DFT results

formula	space group	functional	remark	result
rhombohedral lead zinc telluride (Pb₃ZnTe₄)	No. 166	GFN1-xTB (tight binding)	-	G_Hill 23.54 GPa; isotropic Young's modulus in the Voigt–Reuss–Hill (VRH) scheme 64.20 GPa; C11 101.3 GPa; C12 59.01 GPa; C13 69.99 GPa; C33 109.1 GPa
monoclinic Ba₄AlInSn₂P₂	No. 6	PET-OMAD-S (machine-learned potential)	-	G_Hill 13.83 GPa; isotropic Young's modulus in the Voigt–Reuss–Hill (VRH) scheme 34.49 GPa; ν_VRH 0.247; longitudinal wave velocity of the polycrystalline aggregate 2.938 km/s; vt (polycrystal) 1.703 km/s; θD from the mean sound velocity 172.9 K
HfZrTi4Mo2C6	Pm	PET-OMat-S (machine-learned potential)	-	G_Hill 85.62 GPa; isotropic Young's modulus in the Voigt–Reuss–Hill (VRH) scheme 223.9 GPa; ν_VRH 0.307; longitudinal wave velocity of the polycrystalline aggregate 6.617 km/s; vt (polycrystal) 3.489 km/s; θD from the mean sound velocity 504.1 K
tetragonal magnesium nickel carbide (MgNiC₂)	No. 129	DFT-r2SCAN	-	G_Hill 72.15 GPa; isotropic Young's modulus in the Voigt–Reuss–Hill (VRH) scheme 186.9 GPa; C11 248.3 GPa; C12 100.2 GPa; C13 98.38 GPa; C33 282.2 GPa
orthorhombic Na₄Cu₂PSb	No. 38	PET-OMat-S (machine-learned potential)	-	G_Hill 15.18 GPa; isotropic Young's modulus in the Voigt–Reuss–Hill (VRH) scheme 38.74 GPa; ν_VRH 0.276; longitudinal wave velocity of the polycrystalline aggregate 3.775 km/s; vt (polycrystal) 2.099 km/s; θD from the mean sound velocity 246.9 K
tetragonal Ir-Co-Al compound Ir₄CoAl₅	No. 123	SevenNet-0 (machine-learned potential)	-	G_Hill 31.29 GPa; isotropic Young's modulus in the Voigt–Reuss–Hill (VRH) scheme 89.05 GPa; C11 229.6 GPa; C12 185.5 GPa; C13 184.8 GPa; C33 191.9 GPa
monoclinic Mg-Al compound Mg₂Al	No. 15	EAM (force field)	-	G_Hill 22.16 GPa; isotropic Young's modulus in the Voigt–Reuss–Hill (VRH) scheme 57.25 GPa; ν_VRH 0.292; longitudinal wave velocity of the polycrystalline aggregate 6.178 km/s; vt (polycrystal) 3.351 km/s; θD from the mean sound velocity 402.2 K
Co5Ag3	Pmm2	EAM (force field)	-	G_Hill 43.57 GPa; isotropic Young's modulus in the Voigt–Reuss–Hill (VRH) scheme 119.4 GPa; ν_VRH 0.370; longitudinal wave velocity of the polycrystalline aggregate 4.731 km/s; vt (polycrystal) 2.148 km/s; θD from the mean sound velocity 302.1 K
monoclinic LiAgHgSnS₃Te	No. 9	PET-OMat-S (machine-learned potential)	-	G_Hill 11.97 GPa; isotropic Young's modulus in the Voigt–Reuss–Hill (VRH) scheme 31.76 GPa; frequency of the highest optical mode at Γ in the computed cell 398.7 cm⁻¹; energy relative to the P1 ordering 54.32 meV atom⁻¹; ν_VRH 0.327; longitudinal wave velocity of the polycrystalline aggregate 3.016 km/s
hexagonal CsGeBi	No. 186	PET-OMat-S (machine-learned potential)	-	G_Hill 9.13 GPa; isotropic Young's modulus in the Voigt–Reuss–Hill (VRH) scheme 23.26 GPa; C11 26.76 GPa; C12 11.92 GPa; C13 11.11 GPa; C33 33.12 GPa
orthorhombic lead copper oxide (PbCu₂O₃)	No. 59	MACE-MPA-0 (machine-learned potential)	doubtful: it relaxed to a cell whose proportions differ from the given one's by over 8%	G_Hill 20.00 GPa; isotropic Young's modulus in the Voigt–Reuss–Hill (VRH) scheme 51.68 GPa; frequency of the highest optical mode at Γ in the computed cell 547.7 cm⁻¹; ν_VRH 0.292; longitudinal wave velocity of the polycrystalline aggregate 3.178 km/s; vt (polycrystal) 1.723 km/s
monoclinic zirconium cobalt germanide (ZrCo₃Ge₄)	No. 6	MACE-MPA-0 (machine-learned potential)	-	G_Hill 44.35 GPa; isotropic Young's modulus in the Voigt–Reuss–Hill (VRH) scheme 118.0 GPa; ν_VRH 0.330; longitudinal wave velocity of the polycrystalline aggregate 4.722 km/s; vt (polycrystal) 2.379 km/s; θD from the mean sound velocity 323.5 K
hexagonal lithium tantalum oxide (LiTaO₂)	No. 194	SevenNet-0+D3(BJ) (machine-learned potential)	-	G_Hill 54.15 GPa; isotropic Young's modulus in the Voigt–Reuss–Hill (VRH) scheme 147.7 GPa; C11 317.3 GPa; C12 209.4 GPa; C13 91.53 GPa; C33 255.0 GPa
orthorhombic Y-Zn-Al compound YZnAl	No. 44	PET-MAD-S 1.6 (machine-learned potential)	-	G_Hill 52.74 GPa; isotropic Young's modulus in the Voigt–Reuss–Hill (VRH) scheme 125.8 GPa; ν_VRH 0.193; longitudinal wave velocity of the polycrystalline aggregate 5.309 km/s; vt (polycrystal) 3.276 km/s; θD from the mean sound velocity 393.6 K
orthorhombic yttrium bismuth telluride (Y₂BiTe)	No. 74	SevenNet-0 (machine-learned potential)	-	G_Hill 14.43 GPa; isotropic Young's modulus in the Voigt–Reuss–Hill (VRH) scheme 39.85 GPa; frequency of the highest optical mode at Γ in the computed cell 135.0 cm⁻¹; energy relative to the R-3m ordering 12.74 meV atom⁻¹; ν_VRH 0.381; longitudinal wave velocity of the polycrystalline aggregate 3.282 km/s
Zr2Ni3	Cmce	SevenNet-0 (machine-learned potential)	-	G_Hill 33.71 GPa; isotropic Young's modulus in the Voigt–Reuss–Hill (VRH) scheme 94.37 GPa; ν_VRH 0.400; longitudinal wave velocity of the polycrystalline aggregate 5.142 km/s; vt (polycrystal) 2.103 km/s; θD from the mean sound velocity 283.5 K